{"compound": "Hf8AgAu7In8", "space_group": "Fmm2, no. 42", "system": "dopants on nearby sites", "method": "MS-B86bl", "remark": "doubtful: it includes the strain energy of another functional's geometry", "energy of the pair relative to the two isolated defects [eV]": 0.000}
{"compound": "B5PAs3Sb", "space_group": "R3m, no. 160", "system": "neutral missing B atom (VB) (next to 1 As and 3 Sb), supercell size: 40 atoms, reference: pure elements", "method": "PET-OMat-S (machine-learned potential)", "ΔEf [eV]": -0.06}
{"compound": "Ag3SbSe3", "space_group": "R-3, no. 148", "system": "neutral antisite Se on the Sb sublattice (SeSb), supercell size: 28 atoms, reference: pure elements", "method": "mBEEF", "remark": "doubtful: it includes the strain energy of another functional's geometry", "ΔEf [eV]": 2.00}
{"compound": "Sc3Ir6Al2Ga19", "space_group": "C2, no. 5", "system": "dopants on nearby sites", "method": "GGA-PBEsol", "DOS near EF (about ±0.4 eV) [states/eV per atom]": 0.419}
{"compound": "rubidium nickel tribromide (RbNiBr3)", "space_group": "P63/mmc, no. 194", "system": "(10-10) surface, 18.8 Å thick film", "method": "r²SCAN", "remark": "not the ground state", "largest local magnetic moment (spin contribution) [Bohr magnetons]": 1.549}
{"compound": "Ni3Ga7", "space_group": "Im-3m, no. 229", "system": "Pd atom occupying a Ni lattice site (PdNi), 1/12 substitution", "method": "r²SCAN", "substitution energy [eV]": -0.32}
{"compound": "(11-20) Hf4GaAsN2 surface", "space_group": "P-6m2, no. 187", "system": "8.2 Å thick film", "method": "PET-OMAD-S (machine-learned potential)", "surface energy γ [J/m^2]": 1.78}
{"compound": "skutterudite iridium triarsenide", "system": "Sb atom occupying an As lattice site (SbAs), 1/24 substitution", "method": "r²SCAN", "computed largest energy gap near the Fermi level [eV]": 0.301, "computed HOMO-LUMO gap [eV]": 0.301}
{"compound": "Ti6Al2O", "system": "(0001) film, about 9 Å thick (on the ordered crystal's own axes), with Sn for the outermost Ti", "method": "r²SCAN", "DOS near EF (about ±0.2 eV) [states/eV per atom]": 0.558}
{"compound": "HgP2", "space_group": "P-3m1, no. 164", "system": "neutral missing P atom (VP), calculated in a cell of 27 atoms", "method": "HSEsol", "DOS near EF (about ±0.4 eV) [states/eV per atom]": 0.148}
{"compound": "Pd2Si", "space_group": "P31m", "system": "Al substituting for Pd (4-fold site), 1 in 18", "method": "rev-vdW-DF2", "DOS near EF (about ±0.4 eV) [states/eV per atom]": 0.206}
{"compound": "Cs2BaCd2O4", "space_group": "C2/m, no. 12", "method": "HSE", "a-axis length [Å]": 13.73, "b-axis length [Å]": 3.983, "lattice parameter c [Å]": 9.933, "mass per unit volume [g/cm^3]": 5.609, "nearest-neighbor distance averaged over all atoms [Å]": 2.390, "∠(a, c) of the conventional cell [deg]": 131.0}
{"compound": "cadmium diarsenide (CdAs2)", "space_group": "I4122, no. 98", "method": "DFT-LDA", "computed HOMO-LUMO gap [eV]": 0.190}
{"compound": "Zr6AlGa2N3", "space_group": "C2/m, no. 12", "method": "PET-OMat-S (machine-learned potential)", "S-wave velocity of the polycrystalline material [km/s]": 3.157, "ΘD (elastic) [K]": 412.9}
{"compound": "InGa4Bi", "space_group": "P6/mmm", "system": "(11-20) surface, 4.7 Å film", "method": "r²SCAN", "remark": "doubtful", "work function φ [eV]": 4.38}
{"compound": "Nb3S4", "space_group": "P63/m, no. 176", "system": "Pd atom occupying a Nb lattice site (PdNb), 1/12 substitution", "method": "r²SCAN", "substitution energy [eV]": 2.46}